Q: What does DFT-LDA give for B4N3P in P-6m2 (remark: doubtful: it includes the strain energy of another functional's geometry)?
A: The ΔEf is -0.41 eV atom⁻¹.

Q: What does GGA-PBE give for Sn6C5 in C2/m (remark: doubtful: it includes the strain energy of another functional's geometry)?
A: The ΔEf is 1.31 eV atom⁻¹.

Task: estimate the GGA-PBEsol result for Ag3Zn3Ga2 in Amm2.
Answer: ΔEf -0.03 eV atom⁻¹

Task: estimate the GGA-PBEsol result for TiAuAg2 in P4/mmm.
Answer: ΔEf -0.01 eV atom⁻¹

Task: estimate the PET-OMat-S (machine-learned potential) result for TiSnS3Se in P3m1 (remark: doubtful: it includes the strain energy of another functional's geometry).
Answer: ΔEf -0.54 eV atom⁻¹

Q: What does GGA-PBEsol give for Ba2FeMoO6 in P4/mmm?
A: The ΔEf is -2.35 eV atom⁻¹.

Task: estimate the MACE-MPA-0 (machine-learned potential) result for Pd5ZnSe in P4/mmm.
Answer: ΔEf -0.31 eV atom⁻¹

Q: What does GGA-PBE give for GaYSb2 in P3m1?
A: The ΔEf is -0.27 eV atom⁻¹.